Task: estimate the LAK on r²SCAN geometries result for a Ga atom (bonded to 4 O; 3.48 Å from the defect) at interstitial H (charge -1; as H on metal; nearest metals Ga at 1.5 Å, Ga at 2.7 Å, Ga at 2.9 Å, In at 3.2 Å and Ga at 3.3 Å) in amorphous InGaO_x (In/Ga = 1/5) (remark: such values missed their lab check; a learned potential made the glass; usually not the lowest form at this charge; includes a lasting rearrangement of the glass).
Answer: C_Q (e²qQ/h) of ⁷¹Ga -11.3 MHz

Task: estimate the LAK on r²SCAN geometries result for a Ga atom (with a share of the trapped electrons; neighbours O at 1.91, 1.92, 2.04 and 2.08 Å; nearest metal Ga at 3.00 Å; 1.52 Å from the defect) at an O vacancy (charge 0; the missing O was bonded to 3 In and 1 Ga; nearest metals Ga at 1.5 Å, In at 2.0 Å, In at 2.4 Å, In at 2.5 Å and Ga at 3.5 Å) in amorphous In-Ga oxide (In:Ga = 1:1) (remark: such values missed their lab check; a learned potential made the glass).
Answer: C_Q (e²qQ/h) of ⁷¹Ga -17.3 MHz and ηQ 0.38

Task: estimate the LAK on r²SCAN geometries result for a Ga atom (bonded to 5 O; 2.42 Å from the defect) at two interstitial H from a split H2 (charge 0; as one H on metal and a hydroxyl; the metals nearest to either H are Zn at 1.6 Å, Ga at 2.4 Å, Zn at 2.5 Å, Ga at 2.6 Å and Zn at 2.7 Å) in low-density amorphous InGaZnO₄ (5.53 g/cm³) (remark: such values missed their lab check; a learned potential made the glass).
Answer: C_Q (e²qQ/h) of ⁷¹Ga 19.0 MHz

Q: What does LAK on r²SCAN geometries give for a Ga atom (bonded to 4 O at 1.79 to 1.92 Å) in amorphous In-Ga-Zn-O (In:Ga:Zn = 1:3:6) (defect-free, quenched sample 8) (remark: such values missed their lab check; a learned potential made the glass)?
A: The C_Q (e²qQ/h) of ⁷¹Ga is 16.1 MHz.

Task: estimate the r²SCAN with semicore states result for a Ga atom (bonded to 4 O at 1.82 to 1.86 Å) in amorphous-phase Ga₂O₃ (defect-free, quenched sample 5) (remark: such values missed their lab check; a learned potential made the glass).
Answer: C_Q (e²qQ/h) of ⁷¹Ga 12.9 MHz

Q: What does HSE06 on r²SCAN geometries give for a Ga atom (bonded to 4 O; 3.12 Å from the defect) at an O vacancy (charge +2; the missing O was bonded to 3 Ga; nearest metals Ga at 2.0 Å, Ga at 2.5 Å, Ga at 3.1 Å, Ga at 3.5 Å and Ga at 3.5 Å) in amorphous Ga-Zn oxide (Ga:Zn = 2:1) (remark: such values missed their lab check; a learned potential made the glass)?
A: The C_Q (e²qQ/h) of ⁷¹Ga is 24.5 MHz.

Task: estimate the r²SCAN with semicore states result for a Ga atom (bonded to 4 O at 1.82 to 1.88 Å) in amorphous InGaO_x (In/Ga = 1/2) (defect-free, quenched sample 4) (remark: such values missed their lab check; a learned potential made the glass).
Answer: C_Q (e²qQ/h) of ⁷¹Ga 8.5 MHz

Task: estimate the LAK on r²SCAN geometries result for a Ga atom (bonded to 4 O; 3.27 Å from the defect) at an O vacancy with one H 2.1 Å away (charge -1; as H on metal; the missing O was bonded to 3 Ga; the metals nearest to the vacant site are Ga at 1.5 Å, Ga at 1.7 Å, Ga at 2.5 Å, Ga at 3.5 Å and Zn at 3.5 Å) in amorphous GaZnO_x (Ga/Zn = 5/1) (remark: such values missed their lab check; a learned potential made the glass; metals trap two of the electrons).
Answer: C_Q (e²qQ/h) of ⁷¹Ga 23.0 MHz

Task: estimate the LAK on r²SCAN geometries result for a Ga atom (bonded to 4 O; 3.09 Å from the defect) at interstitial H (charge -1; as a hydroxyl; nearest metals Ga at 2.4 Å, Zn at 2.6 Å, In at 3.0 Å, Ga at 3.1 Å and Ga at 3.5 Å) in amorphous In-Ga-Zn-O (In:Ga:Zn = 1:2:1) (remark: such values missed their lab check; a learned potential made the glass; it may ionize in a larger cell; metals trap two of the electrons, and in HSE06 such forms are almost never as stable as charge +1; the sign means little, as η is near 1).
Answer: C_Q (e²qQ/h) of ⁷¹Ga 16.4 MHz

Q: What does DFT-r2SCAN give for a Ga atom (with a share of the trapped electrons; neighbours O at 1.85, 1.92 and 1.94 Å; nearest metal Zn at 2.43 Å; 1.47 Å from the defect) at an O vacancy with one H 2.8 Å away (charge -1; as H on metal; the missing O was bonded to 2 Ga and 1 Zn; the metals nearest to the vacant site are Ga at 1.5 Å, Zn at 1.9 Å, Ga at 2.1 Å, Zn at 3.3 Å and Ga at 3.4 Å) in amorphous GaZnO_x (Ga/Zn = 1/1) (remark: such values missed their lab check; a learned potential made the glass; metals trap two of the electrons)?
A: The C_Q (e²qQ/h) of ⁷¹Ga is 22.3 MHz and the ηQ is 0.75.

Q: What does DFT-r2SCAN give for a Ga atom (bonded to 4 O; 2.96 Å from the defect) at an O vacancy holding one H (charge +1; as H on metal; the missing O was bonded to 2 Ga and 2 Zn; nearest metals Zn at 1.7 Å, Ga at 1.9 Å, Ga at 2.3 Å, Zn at 2.4 Å and Ga at 3.4 Å) in amorphous In-Ga-Zn-O (In:Ga:Zn = 1:3:2) (remark: such values missed their lab check; a learned potential made the glass)?
A: The C_Q (e²qQ/h) of ⁷¹Ga is -18.8 MHz and the ηQ is 0.73.

Q: What does HSE06 on r²SCAN geometries give for a Ga atom (bonded to 5 O; 3.86 Å from the defect) at an O vacancy holding one H (charge -1; as H on metal; the missing O was bonded to 1 In, 2 Ga and 1 Zn; nearest metals Zn at 2.1 Å, In at 2.2 Å, Ga at 2.2 Å, Ga at 2.8 Å and Zn at 3.1 Å) in amorphous In-Ga-Zn-O (In:Ga:Zn = 1:4:1) (remark: such values missed their lab check; a learned potential made the glass; it may ionize in a larger cell; metals trap two of the electrons, and in HSE06 such forms are almost never as stable as charge +1)?
A: The C_Q (e²qQ/h) of ⁷¹Ga is -22.2 MHz.

Q: What does LAK on r²SCAN geometries give for a Ga atom (bonded to 4 O; 3.54 Å from the defect) at an O vacancy with one H 3.0 Å away (charge -1; as H on metal; the missing O was bonded to 2 Ga and 1 Zn; the metals nearest to the vacant site are Zn at 1.8 Å, In at 2.0 Å, In at 2.5 Å, Ga at 3.3 Å and Ga at 3.5 Å) in amorphous In-Ga-Zn oxide (In:Ga:Zn = 2:3:1) (remark: such values missed their lab check; a learned potential made the glass; metals trap two of the electrons, and in HSE06 such forms are almost never as stable as charge +1; includes a lasting rearrangement of the glass)?
A: The C_Q (e²qQ/h) of ⁷¹Ga is 12.0 MHz.

Task: estimate the LAK on r²SCAN geometries result for a Ga atom (bonded to 5 O at 1.84 to 2.09 Å) in amorphous In-Ga oxide (In:Ga = 2:1) (defect-free, quenched sample 5) (remark: such values missed their lab check; a learned potential made the glass).
Answer: C_Q (e²qQ/h) of ⁷¹Ga -23.8 MHz

Q: What does LAK on r²SCAN geometries give for a Ga atom (bonded to 4 O; 3.17 Å from the defect) at interstitial H (charge -1; as a hydroxyl; nearest metals Zn at 2.4 Å, Zn at 2.5 Å, Ga at 2.6 Å, Zn at 2.7 Å and Ga at 3.2 Å) in amorphous GaZnO_x (Ga/Zn = 1/2) (remark: such values missed their lab check; a learned potential made the glass; the structure isn't a minimum in HSE06; metals trap two of the electrons, and in HSE06 such forms are almost never as stable as charge +1; includes a lasting rearrangement of the glass)?
A: The C_Q (e²qQ/h) of ⁷¹Ga is 9.3 MHz.

Task: estimate the LAK on r²SCAN geometries result for a Ga atom (bonded to 5 O at 1.86 to 2.30 Å) in amorphous In-Ga-Zn-O (In:Ga:Zn = 3:2:1) (defect-free, quenched sample 3) (remark: such values missed their lab check; a learned potential made the glass).
Answer: C_Q (e²qQ/h) of ⁷¹Ga 12.1 MHz

Q: What does DFT-r2SCAN give for a Ga atom (bonded to 4 O; 3.85 Å from the defect) at an O vacancy (charge 0; the missing O was bonded to 2 In and 1 Zn; nearest metals In at 2.0 Å, Zn at 2.3 Å, In at 2.6 Å, Zn at 2.6 Å and In at 3.0 Å) in amorphous In-Ga-Zn-O (In:Ga:Zn = 2:1:3) (remark: such values missed their lab check; a learned potential made the glass; it may ionize in a larger cell)?
A: The C_Q (e²qQ/h) of ⁷¹Ga is 17.7 MHz and the ηQ is 0.87.